First-principles data

According to DFT-PBEsol, As4 Mg1 Si2 Zn1 in No. 82 has an average volume per atom of 22.4 Å3/atom.